Nb$_{4}$N$_{5}$ (#87), La at infinite dilution / r2SCAN meta-GGA / solution energy of La on the Nb site -0.18 eV / solution energy of La on the Nb site at saturation 3.56 eV / relaxation volume of La on the Nb site 14.7 Å^3 / La_Nb–vacancy binding energy 1.22 eV